DFT results

platinum diselenide, nanosheet; r²SCAN; ionization potential (IP): 5.95 eV
Mo2 S6 W1, nanosheet, +3.6% biaxial strain in its plane; RPBE+SOC; ionization potential (IP): 5.59 eV